Computed values

| crystal | space group | system | method | E_form [eV per atom] | lab value |
|---|---|---|---|---|---|
| orthorhombic CoFe2B2 | Cmmm | - | r2SCAN | -0.18 | - |
| post-perovskite Fe2O3 | Cmcm | - | r2SCAN+U | -1.53 | Fe2O3 (α, R-3c): formation enthalpy = -824.2 kJ/mol (298 K) |
| orthorhombic HfCuCsTe3 | Cmcm | - | r2SCAN | -0.93 | - |
| orthorhombic ScP5O14 | Pnma | - | r2SCAN | -2.46 | - |
| ThTiO4 | I41/a | - | r2SCAN | -3.75 | - |
| Li4Ni3Ti3Sb2O16 | C2/m | - | r2SCAN+U | -2.27 | - |
| CaCoRhSi2 | I-4m2 | - | r2SCAN | -0.77 | - |
| monoclinic MgCu2SiSeS3 | Cm | - | r2SCAN | -0.79 | - |
| tetragonal BeZnO2 | I-42d | - | r2SCAN | -2.26 | - |
| CdZn3O4 | P3m1 | - | r2SCAN | -1.48 | - |
| HgCd2Se2S | Cmc21 | - | HSE06+D3 | -0.55 | - |
| monoclinic Ga2InTe3 | C2/m | - | HSE06 | -0.45 | - |
| rhombohedral HfSc2N2 | R-3m | - | PBEsol | -1.65 | - |
| orthorhombic In5As3S3 | Pmm2 | - | HSEsol | -0.46 | - |
| ScSbS3 | Pnma | - | r2SCAN+rVV10 | -1.27 | - |
| monoclinic NdSiSe3 | P21/c | - | r2SCAN+rVV10 | -1.37 | - |
| tetragonal Cu3SiO4 | I-42m | - | r2SCAN+U | -1.48 | - |
| tetragonal Cu2BaO2 | I41/amd | - | r2SCAN | -1.50 | - |
| tetragonal SnTi2O6 | P42/mnm | - | r2SCAN | -2.80 | - |
| rhombohedral IrIn6O12 | R-3 | - | r2SCAN | -1.59 | - |
| Ca4Ni3In16 | P4/mmm | - | r2SCAN | -0.35 | - |
| BeZnSi2P4 | I-4 | - | r2SCAN+rVV10 | -0.41 | - |
| orthorhombic AlFe3Mn4 | Fmmm | - | r2SCAN | 0.01 | - |
| trigonal Ag3O | P-31m | - | PBEsol | -0.06 | - |
| orthorhombic TiCrCuS4 | Imma | - | r2SCAN | -1.15 | - |
| hexagonal ZnKAs | P63/mmc | - | r2SCAN+rVV10 | -0.59 | - |
| monoclinic AuCuSiO3 | Cc | non-spin-polarized | r2SCAN | -1.45 | - |
| Mg2InSbO6 | R3 | - | r2SCAN | -2.25 | - |
| orthorhombic Zr3CBi | Cmcm | - | r2SCAN | -0.71 | - |
| tetragonal Ga2Cu2Ca | P4/nmm | - | r2SCAN | -0.34 | - |
| orthorhombic ZnSr2Li2 | Immm | - | r2SCAN+rVV10 | -0.02 | - |
| monoclinic YSb3Te6 | P21/m | - | r2SCAN+D4 | -0.48 | - |